Calculated properties

At the HSE06 ΔSCF on r²SCAN geometries level, Au on the In site in bixbyite In₂O₃ (Ia3̄, cubic) (charge +2, on the In site with 6 O at 2.18 Å, atom: O with 1 Au at 2.03 Å and 3 In at 2.23 to 2.29 Å, 2.0 Å from the defect) (remark: such values missed their lab check) shows an O 1s core-level shift relative to the perfect crystal of 1.43 eV.
At the HSE06 level, substitutional N on the O site in amorphous In-Ga-O (In:Ga = 1:1) (4-site average, replaced O surrounded by 1 In and 2 Ga) (remark: a learned potential made the glass; not checked against measurements, and a related check on crystals missed) shows a ΔE_rxn of O vacancy filling (½N₂ reference, charge +2 → -1, EF = EC, negative when favored) of 0.49 eV.
According to TASK on r²SCAN geometries, SnO₂ (P42/mnm) with a substitutional zirconium concentration of 1.1×10²¹ cm⁻³ (4.17% of the tin positions) (periodic neutral impurities, r2SCAN lattice of the undoped host, spin-orbit coupling neglected) (remark: not checked against measurements) has an average energy above the valence band maximum of the Zr d level in the conduction band of 5.95 eV, an offset from the valence band maximum to the low-energy edge of the zirconium d resonance in the conduction band of 5.18 eV, a top of the Zr-derived d level resonant in the conduction band, referenced to Ev of 6.42 eV, a Zr d-level filling in the conduction band of 0.0 % and a weight on the Zr site of the Zr d level in the CB of 60 %.
At the HSE06 on r²SCAN geometries level, a Zn atom (bonded to 4 O; 3.16 Å from the defect) at interstitial H (charge -1; as H on metal; nearest metals In at 1.9 Å, In at 2.2 Å, In at 2.5 Å, In at 2.6 Å and Zn at 3.2 Å) in amorphous oxide with a metal composition of In:Ga:Zn = 4:1:1 (remark: such values missed their lab check; a learned potential made the glass; usually not the lowest form at this charge; includes a lasting rearrangement of the glass) shows a ⁶⁷Zn quadrupolar coupling constant C_Q of 7.9 MHz.
According to r²SCAN ΔSCF, a Ga atom (with a share of the trapped electrons; neighbours O at 1.86, 1.93 and 2.11 Å; H at 2.04 Å; nearest metal Ga at 2.44 Å; 1.5 Å from the defect) at an O vacancy holding one H (charge -1; as H on metal; the missing O was bonded to 3 Ga; nearest metals Ga at 1.5 Å, Ga at 1.7 Å, Ga at 2.2 Å, Ga at 2.9 Å and Ga at 3.4 Å) in amorphous-phase Ga₂O₃ (remark: not checked against measurements; a learned potential made the glass; metals trap two of the electrons, and in HSE06 such forms are almost never as stable as charge +1; includes a lasting rearrangement of the glass; without the cell's charged background, about 0.2 eV higher per unit of positive charge) has a Ga 2p binding energy relative to the average for gallium in the defect-free film of -0.36 eV.
At the r²SCAN+rVV10 level, the reaction Me* + H* → CH4 (ligand's removal by adsorbed hydrogen; following CH4 → Me* + H*) on Mo(110) clean surface (surface cell area 1.12 nm²) (remark: not checked against measurements) shows an energy change of reaction, final state = separated products of 1.12 eV, a pre-desorption reaction energy (to adsorbed products) of 0.94 eV and an E_des (product) of 0.18 eV.
According to r2SCAN, an O atom (neighbours In at 2.14 Å (which has 4 O), In at 2.28 Å (6 O), In at 2.32 Å (5 O), In at 2.32 Å (6 O); 2.75 Å from the defect) at an O vacancy (charge +1; the missing O was bonded to 2 In and 2 Zn; nearest metals Zn at 2.0 Å, In at 2.1 Å, In at 2.3 Å, Zn at 2.5 Å and In at 3.2 Å) in amorphous oxide with a metal composition of In:Ga:Zn = 1:1:2 (remark: not checked against measurements; a learned potential made the glass; this form is never the stable one in HSE06) has a ¹⁷O a_iso of -58.9 MHz, a ¹⁷O hyperfine principal value (smallest in magnitude) of -50.0 MHz, an intermediate-magnitude principal component of the oxygen-17 hyperfine interaction of -50.7 MHz and a largest-magnitude principal component of the oxygen-17 hyperfine interaction of -76.0 MHz.
At the r2SCAN level, antisite Hf on the Si sublattice in Hf₂Si (I4/mcm, tetragonal) shows a ΔV_rel, 192-site supercell of 11.6 Å^3 and a distance from the point-defect atom to the closest silicon atom of 2.66 Å.
At the rev-vdW-DF2 level, the clean Ru(0001) surface with adsorbed ethanol (molecular adsorbate, areal density 0.99 nm⁻²) shows a shortest bond from adsorbate O to surface Ru of 2.27 Å.
At the r²SCAN+rVV10 level, the reaction O-H* + Hf(NMe2)4 → O-Hf(NMe2)3* + HNMe2 (Hf(NMe2)4 = tetrakis(dimethylamido)hafnium) at a full inhibitor layer of (dimethylamino)trimethylsilane (bound by SiMe3(NMe2) + H* → SiC3H9* + C2H7N; 2.7 per nm²) on amorphous MoO₃ with 4.1 OH/nm² (model of the native oxide on Mo) (1.46 nm² surface unit cell) (remark: not checked against measurements; a surface atom is drawn up, over an unknown barrier; may be too low, as electrons probably enter the slab's coarsely sampled conduction band; one patch of a glass that a learned potential made) shows a reaction energy with the products still adsorbed, referenced to the separated reactants of -1.73 eV and a reaction energy to the fully separated products, referenced to the separated reactants of -0.88 eV.
According to r²SCAN+rVV10, the reaction Ru(dmbd)(CO)3 → RuC9H10O3* (in which its C bonds to the surface's N; Ru(dmbd)(CO)3 = tricarbonyl(2,3-dimethylbutadiene)ruthenium) on clean TiN(100) (1.16 nm² surface unit cell) has a dTS(C–N) of the bond formed in the reaction of 1.77 Å and a lower bound on ν_imag of the transition state of 409 cm^-1.
According to r2SCAN, the C54 TiSi2(001) / 4 atomic planes of hcp Ru(0001) / C54 TiSi2(001) junction (listed from the bottom up, matched at 1:3:1 surface cells, strained by up to 1.4%, close-packed rows parallel, with a the shortest axis and c the longest) (remark: an idealized interface) has an interlayer spacing (between the Ru and the upper TiSi2) of 2.06 Å, a minimum Ru-Si distance between the Ru layer and the top TiSi₂ layer of 2.36 Å and a minimum Ru-Ti distance between the Ru layer and the top TiSi₂ layer of 2.58 Å.
According to HSE06, Al on Ti's site in rutile TiO2 (P42/mnm) (charge +1, spin 1, about Cs symmetry, nucleus: Ti with 6 O at 1.83 to 2.15 Å, 2.15 Å from the atom with the most spin) has an isotropic HFCC of titanium-47 of 3.06 MHz, an A_dip(⁴⁷Ti) (A∥ = A_iso + 2A_dip) of -0.08 MHz, a ⁴⁷Ti QCC of 21.9 MHz, an asymmetry of the EFG tensor of 0.76, an atomic spin population (Voronoi partitioning) of -0.033 electrons and a l = 0 projected spin population in the atom's PAW sphere of -0.002 electrons.
At the r²SCAN+rVV10 level, a short-circuited NbN(111)/Al₀.₇₅Y₀.₂₅N(0001)/NbN(111) capacitor with a wurtzite film and Nb-terminated electrodes (8 cation layers thick, ordered alloy with zigzag minority-cation chains, rock-salt NbN strained to match the film, abrupt single-domain model, interface with the polarization pointing toward it) (remark: not checked against measurements; the electrode is strained by up to 7.4%; an electrode reconstructed) shows an areal density of contacts between aluminum in the film and niobium in the electrode of 24.2 per nm², a shortest contact distance between film Al and electrode Nb atoms of 2.97 Å, a mean contact distance between the film's aluminum and the electrode's niobium atoms of 3.14 Å, an areal density of contacts between yttrium in the film and niobium in the electrode of 8.1 per nm², a shortest contact distance between film Y and electrode Nb atoms of 3.26 Å and a mean contact distance between the film's yttrium and the electrode's niobium atoms of 3.28 Å.
At the optB88-vdW//rev-vdW-DF2 level, breakdown of COH already adsorbed on Al-terminated Al₃Ti(110) into OH* and adsorbed C (remark: the same calculation in rev-vdW-DF2 missed its lab check) shows an activation energy from the adsorbed reactant of 0.33 eV.
At the ωB97M-V//ωB97X-D3(BJ) level, the oxidative addition (OA) of gaseous CH₃CH₂I to gaseous Ir(acac)(CO)₂ giving gaseous Ir(C₂H₅)(acac)I(CO)₂ (acac: acetylacetonate) (remark: this method missed its lab check on activation energies; backside and radical paths weren't searched) shows an enthalpic barrier at 298 K from infinitely separated reactants along the singlet reaction path of 172.7 kJ mol⁻¹.